Task: estimate the r2SCAN result for Na2RbRhCl6 (R3) (remark: doubtful).
Answer: hole mass (harmonic mean over directions) 4.378 m_e

Q: What does PBEsol give for MgSc2GeO6 (R-3)?
A: The hole mass (harmonic mean over directions) is 2.817 m_e, the shear modulus (Hill average) is 82.86 GPa, the Young's modulus (Hill average) is 208.3 GPa, the elastic constant C11 is 301.7 GPa and the elastic constant C12 is 121.2 GPa.

Task: estimate the HLE17 result for InAlB2N4 (Pmm2) (remark: doubtful).
Answer: hole mass (harmonic mean over directions) 1.235 m_e

Task: estimate the TASK result for Ba2NiPdO6 (No. 164) (remark: doubtful).
Answer: hole mass (harmonic mean over directions) 2.250 m_e

Task: estimate the LDA+U result for BaSrCd2O2S2 (P3m1).
Answer: hole mass (harmonic mean over directions) 0.507 m_e

Q: What does r2SCAN give for Mg2Hg2SeS3 (No. 6) (remark: doubtful)?
A: The hole mass (harmonic mean over directions) is 0.677 m_e.

Task: estimate the WC result for Ag2InBSe4 (I-4).
Answer: hole mass (harmonic mean over directions) 0.653 m_e

Task: estimate the r2SCAN+rVV10+SOC result for ZnIn3PTe2Se2 (P1).
Answer: hole mass (harmonic mean over directions) 0.213 m_e

Q: What does r2SCAN+D3(BJ) give for Y3BiO2S4 (Cm)?
A: The hole mass (harmonic mean over directions) is 1.512 m_e.

Task: estimate the PBEsol result for K2SrCd2S4 (No. 12) (remark: doubtful).
Answer: hole mass (harmonic mean over directions) 0.967 m_e

Task: estimate the r2SCAN+D4 result for Cs2ThI2Br4 (No. 12) (remark: doubtful).
Answer: hole mass (harmonic mean over directions) 1.954 m_e

Q: What does r2SCAN+D4 give for CsKRb2Br4F4 (No. 38)?
A: The hole mass (harmonic mean over directions) is 2.359 m_e, the highest zone-centre vibration of the computed cell is 288.8 cm⁻¹ and the energy of mixing from CsRbBr2F2 and KRbBr2F2 in the I4mm structure is 8.579 meV/atom.

Q: What does PBEsol give for Cd2ZnTe3 (No. 36)?
A: The hole mass (harmonic mean over directions) is 0.183 m_e, the shear modulus (Hill average) is 16.07 GPa, the Young's modulus (Hill average) is 42.94 GPa, the Poisson's ratio (Hill average) is 0.336 and the longitudinal speed of sound in a polycrystal is 3.340 km/s.

Q: What does PBEsol give for MgGa4As4Se (No. 160)?
A: The hole mass (harmonic mean over directions) is 0.086 m_e.

Task: estimate the r2SCAN result for KRbLaYTeS3 (No. 6).
Answer: hole mass (harmonic mean over directions) 0.573 m_e, highest zone-centre vibration of the computed cell 248.3 cm⁻¹ and energy of mixing from KRbLaYTe4 and KRbLaYS4 in the P2/m structure 17.62 meV/atom

Task: estimate the optB88-vdW result for RbNaMgCl4 (No. 107).
Answer: hole mass (harmonic mean over directions) 2.205 m_e

Task: estimate the PBEsol result for Ba4RhAsCl2 (No. 10).
Answer: hole mass (harmonic mean over directions) 1.047 m_e, shear modulus (Hill average) 16.44 GPa, Young's modulus (Hill average) 41.99 GPa, highest zone-centre vibration of the computed cell 156.8 cm⁻¹, Poisson's ratio (Hill average) 0.277 and longitudinal speed of sound in a polycrystal 3.280 km/s

Q: What does mBEEF give for BaSrCdTeO6 (Cm) (remark: doubtful)?
A: The hole mass (harmonic mean over directions) is 2.239 m_e.

Q: What does r2SCAN give for Ag2HgSiOTe3 (Cm)?
A: The hole mass (harmonic mean over directions) is 0.396 m_e.

Task: estimate the BEEF-vdW result for K2LiScBr6 (No. 87).
Answer: hole mass (harmonic mean over directions) 1.836 m_e

Task: estimate the MS2 result for Mg2Zn3O5 (I-4m2).
Answer: hole mass (harmonic mean over directions) 0.933 m_e

Q: What does PBEsol give for Mg2Hg2ZnSe5 (No. 160) (remark: doubtful: the gap is so narrow that the bands may be inverted)?
A: The hole mass (harmonic mean over directions) is 0.096 m_e.

Task: estimate the PBEsol result for Sr2AuP (No. 160) (remark: doubtful).
Answer: hole mass (harmonic mean over directions) 1.592 m_e

Task: estimate the PBEsol result for PbCd3Se2S2 (No. 5).
Answer: hole mass (harmonic mean over directions) 1.128 m_e, shear modulus (Hill average) 7.07 GPa, Young's modulus (Hill average) 19.85 GPa, highest zone-centre vibration of the computed cell 284.3 cm⁻¹, energy of mixing from PbCd3Se4 and PbCd3S4 in the I-42m structure -3.662 meV/atom and Poisson's ratio (Hill average) 0.405